DFT results

[DFT-HSE06] Pd5Ag2Bi in C2/m, neutral Pd-on-Bi antisite, 32-atom cell: density of states N(E) averaged over approximately EF ± 0.4 eV = 0.325 states/eV per atom
[r2SCAN+rVV10] NbW3S2Se6 in No. 44, neutral S vacancy (V_S), 24 atoms/cell (remark: doubtful: the average over energy may be far from the value at the Fermi level itself, and can even change the other way): density of states N(E) averaged over approximately EF ± 0.4 eV = 0.191 states/eV per atom
[r2SCAN-L] LiIrBi2O6 in No. 146: density of states N(E) averaged over approximately EF ± 0.4 eV = 0.469 states/eV per atom
[DFT-PBEsol] CaLa2SnN in No. 10, P dopant on a N site (P_N), sublattice concentration 1/6: density of states N(E) averaged over approximately EF ± 0.4 eV = 0.512 states/eV per atom